sphalerite zinc monoselenide, vacancy–H complex (V_{Zn}–H_{i}), defect charge -1, point group C3v / RPBE at r2SCAN's lattice / bond length H-Se (at the defect, 64-site cell, one k-point): 1.494 Å